Task: estimate the r2SCAN+SOC result for Hf substituting for Sc (next to 12 Al, 3 La and 1 Sc) in LaSc3Al8 [Cm] (1 in 9).
Answer: DOS within ~0.4 eV of E_F 0.513 states/eV per atom

Q: What does hybrid DFT (HSE06) give for Ti3Cu4Al [#25]?
A: The DOS within ~0.4 eV of E_F is 0.426 states/eV per atom.

Q: What does HSE12s give for the neutral N interstitial in Nb3W3Mo2 [#71] (supercell of 32 atoms)?
A: The DOS within ~0.4 eV of E_F is 0.401 states/eV per atom.

Q: What does DFT-LDA give for the neutral Zr vacancy (8-fold site) in Zr5In3 [#193] (supercell of 32 atoms)?
A: The DOS within ~0.4 eV of E_F is 1.133 states/eV per atom.